First-principles data

Q: What does LAK on r²SCAN geometries give for wurtzite CdS (P63mc) with Cl on 6.25% of the S sites (1.2×10²¹ cm⁻³) (periodic array of neutral dopants, at the undoped r2SCAN+rVV10 lattice, no spin-orbit coupling) (remark: not checked against measurements)?
A: The Fermi level position above the CBM is 1.235 eV.

Task: estimate the HSE06 on r²SCAN geometries result for heavily selenium-doped 3C-SiC (F-43m) with 1.56% carbon-site substitution (7.6×10²⁰ cm⁻³) (periodic array of neutral dopants, at the undoped r2SCAN lattice, no spin-orbit coupling) (remark: not checked against measurements).
Answer: Fermi level relative to the conduction band minimum in the rigid-band model of the undoped host with the same number of electrons 0.658 eV and DOS at the Fermi level in the rigid-band approximation (undoped host, same electron density) 3.9e+21 per eV per cm³

Task: estimate the r²SCAN result for GaSb (F-43m) at 6.25% Te occupancy of the Sb site (1.1×10²¹ Te atoms per cm³) (periodic array of neutral dopants, at the undoped r2SCAN+rVV10 lattice, no spin-orbit coupling) (remark: not checked against measurements; the sampled k-points may miss some valleys).
Answer: Fermi level position above the CBM 0.684 eV

Task: estimate the TASK on r²SCAN geometries result for InGaZnO4 (R3m) with Ta on 11.1% of the Zn sites (1.4×10²¹ cm⁻³) (crystal with Ga and Zn in separate layers, periodic array of neutral dopants, at the undoped r2SCAN lattice, site symmetry m, no spin-orbit coupling) (remark: not checked against measurements; another form is close in energy, and other methods may prefer it).
Answer: Fermi level relative to the conduction band minimum in the rigid-band model of the undoped host with the same number of electrons 1.793 eV and DOS at the Fermi level in the rigid-band approximation (undoped host, same electron density) 3.1e+21 per eV per cm³